compound & symmetry & theory & result \\
\hline
MnAu$_6$In$_2$ & P4$_2$/mnm & r2SCAN & In 5p orbital occupancy per atom 2.6; mean energy of the filled indium 5p states measured from the Fermi level -4.23 eV \\
Ta$_3$WSe$_8$ & Cm & r²SCAN+rVV10 & 46 component of the elastic stiffness tensor in Voigt notation -10.4 GPa \\
Li$_3$PmTm$_2$Te$_6$ & C2/m & r²SCAN+rVV10 & electron effective mass m$_n$* (density of states) 1.1 mₑ; 300 K effective density of conduction-band states N$_C$ 2.8e+19 cm^-3; energy of the next conduction band above the lowest one 0.38 eV; m$_h$* 0.58 mₑ; density of states effective mass of holes 1.6 mₑ; effective density of states for holes at T = 300 K 5.2e+19 cm^-3 \\
RbNaNbCl$_6$ & P$\bar{3}$1c & r²SCAN+rVV10 shifted to the HSE06 gap & zero-frequency electronic refractive index 1.73; high-frequency dielectric constant ε$_∞$ 2.98; index of refraction n for 589 nm light 1.69; birefringence Δn at long wavelengths 0.033; Δn at 589 nm 0.084; photon energy at which the direct absorption coefficient reaches 1 μm⁻¹ 1.73 eV \\